compound & space group & system & theory & remark & result \\
\hline
Ru & P63/mmc & Si-N pair (Si on Ru's site and interstitial N), 96-site supercell & DFT (r2SCAN) & - & d(Si–N) in the lowest-energy structure found 1.71 Å \\
all-amorphous Al2O3-on-SiO2 stack & - & added F atom (bonded to 1 Si at 1.70 Å and 1 Al at 1.82 Å with an angle of 112°; 0.6 Å into the amorphous Al2O3 from the interface) at an O vacancy with added 2 F (charge 0; 0.2 Å into the amorphous Al2O3 from the interface) in a stack & r2SCAN ΔSCF on HSE06 geometries & atoms' shifts narrowly missed their lab check; one small model of the interface & F 1s core-electron binding energy (CEBE) relative to E_v of amorphous Al2O3, after one-point calibration to experiment 686.41 eV \\
oxygen-vacancy–nitrogen complex near the interface of m-HfO2(001) grown on a-SiO2 & - & 0.5 Å from interface 2, on the monoclinic HfO2 side & HISS & one site in one model; includes a wider rearrangement of the stack; not checked against measurements & nitrogen binding energy (positive when bound, relative to the free atom) for a charge-conserving reaction at q = +2 1.10 eV; nitrogen binding energy (positive when bound, relative to the free atom) for a charge-conserving reaction at q = +1 3.36 eV; binding energy (positive if bound) relative to a free N atom (Fermi level at the VBM of monoclinic HfO2) 1.10 eV; binding energy (positive if bound) relative to a free N atom (Fermi level at mid-gap of monoclinic HfO2) 5.14 eV \\
bixbyite indium(III) oxide & Ia-3, cubic & Te substituting for O (Te_O), spin magnetic moments of 1 and 0 μB in charge states +3 and +2, respectively, metastable in charge state +3 & HSE06 + one-dimensional multiphonon theory & it has rearranged away from the named sites; one charge is never the lowest (negative U); one vibration describes it poorly; other routes probably dominate; such values missed their lab check badly, and real capture can be far faster & direct multiphonon electron capture cross-section at room temperature, charge state +3 9.3e-17 cm²; direct multiphonon electron capture cross-section at 150 K, charge state +3 4.3e-17 cm²; direct multiphonon electron capture cross-section at 450 K, charge state +3 2e-16 cm²; electron capture coefficient C_n at room temperature by direct multiphonon capture, initial charge state +3 2.3e-09 cm³/s; activation energy of the electron capture cross-section near 300 K, charge state +3 0.04 eV \\
amorphous In-Ga-O with In:Ga = 1:5 & - & O atom (bonded to 3 Ga; 3.32 Å from the defect) at interstitial H (charge +1; as a hydroxyl; nearest metals Ga at 2.4 Å, Ga at 2.5 Å, Ga at 2.6 Å, Ga at 2.8 Å and Ga at 3.1 Å) & DFT (r2SCAN) & not checked against measurements; a learned potential made the glass; includes a lasting rearrangement of the glass; without the cell's charged background, about 0.2 eV higher per unit of positive charge; with the core hole its sign may differ & O 1s binding energy shift without final-state effects, relative to the O average in the defect-free film 0.00 eV; O 1s binding energy shift in the initial-state approximation, relative to the same atom without the defect 0.02 eV \\
an O vacancy near the interface of HfO2 on GaAs(110) & - & 2.0 Å into the amorphous HfO2 from interface 1, the upper (110) face of GaAs against HfO2, at a site bonded to 3 Hf, Fermi level at the VBM of GaAs, against O2 molecules & hybrid DFT (HSE06) & one site in one model; not checked against measurements & ΔH_f (q = +1) 5.77 eV; ΔH_f (q = 0) 6.28 eV; ΔH_f (q = -1) 7.78 eV; ΔH_f (q = -2) 8.61 eV \\
sulfur outdiffusion at the rhodium (100) surface & - & areal density 1.7 S nm⁻², outward hop from the lowest-energy site between 2.15 and 4.3 Å deep to the lowest-energy on-surface site & r2SCAN+rVV10 on rescaled rev-vdW-DF2 geometries & not checked against measurements; the saddle leads to a state with a displaced host atom & overall activation barrier E_a (not ZPE-corrected) 0.37 eV \\
bcc Ta Σ3 (111)[1-10] symmetric tilt grain boundary containing C solute & - & one segregated atom for every 0.76 nm² of boundary & DFT (r2SCAN) & only its sign was checked against measurements; the host has moments that may be an artifact & solute-induced change in the work of separation per solute atom in the Rice-Wang model, lowest-energy site on either fracture surface (negative = embrittling) 0.73 eV; segregation-induced change in ideal work of fracture per unit area, solute at its most stable site on either fracture surface 0.15 J/m2 \\